DFT results

compound  space group  system  theory  remark  mean Fermi velocity [×10⁵ m/s]
GeTeZr  P4/nmm, #129  r2SCAN structure  DFT (PBEsol)  -  6.89
Au2CaGe2  I4/mmm, #139  r2SCAN structure  LAK  -  10.0
BaAs3  C2/m  r2SCAN structure, axes c < b < a  DFT (PBEsol)  without dispersion, so weakly bound layers or chains may lie too far apart; it has a gap, or nearly one, in some functional, so may be no metal  4.71
AgF3Rb  I4/mcm, #140  r2SCAN structure  hybrid DFT (HSE06)  -  5.21
C14 Be2Re  -  r2SCAN structure  DFT (PBEsol)  -  6.15
Al2Au3Sr  Pnma, #62  r2SCAN structure, axes b < c < a  LAK  -  5.28
Al4Mo  Cm, #8  r2SCAN structure, axes c < a < b  DFT (PBEsol)  -  2.76
CaCu4P2  P42/mnm, #136  r2SCAN structure  LAK  -  5.88
InNZr2  P63/mmc, #194  r2SCAN structure  DFT (PBEsol)  -  4.81
Zr5Pd9P7  Amm2  r2SCAN structure, axes a < c < b  DFT (r2SCAN)  -  2.33
Nb5Ga3  I4/mcm  r2SCAN structure  DFT (r2SCAN)  -  3.47
La2Ni2Zn  Immm, #71  r2SCAN structure, axes a < b < c  LAK  -  3.81
Al2CuMg  Cmcm  r2SCAN structure, axes a < c < b  LAK  -  10.6
In3Pd5  Pbam, #55  r2SCAN structure, axes c < a < b  hybrid DFT (HSE06)  -  6.74
L12 Pd3Sn  -  r2SCAN structure  r2SCAN+SOC  -  4.32
CaGe2Ru2  I4/mmm, #139  r2SCAN structure  hybrid DFT (HSE06)  -  5.14
B2OsSc  Pnma, #62  r2SCAN structure, axes b < a < c  DFT (r2SCAN)  -  2.58
La2SnZn5  Cmcm, #63  r2SCAN structure, axes a < c < b  hybrid DFT (HSE06)  -  4.84
Cu2LiSn  P63/mmc, #194  r2SCAN structure  LAK  -  10.4
LuRu2Si2  I4/mmm, #139  r2SCAN structure  LAK  -  5.85
FeSi-type AlPd  -  r2SCAN structure  hybrid DFT (HSE06)  -  7.67
La3Sb5Zr  P63/mcm, #193  r2SCAN structure  DFT (r2SCAN)  without dispersion, so weakly bound layers or chains may lie too far apart  6.73
AlB4Lu  Pbam, #55  r2SCAN structure, axes c < a < b  DFT (r2SCAN)  -  7.94
MgRuSn4  I4/mcm  r2SCAN structure  hybrid DFT (HSE06)  -  6.90